We ran HSE06@PBE on GeSiC2 in P63mc and found that its computed largest gap near EF is 3.271 eV and its computed energy gap between occupied and unoccupied states is 3.271 eV.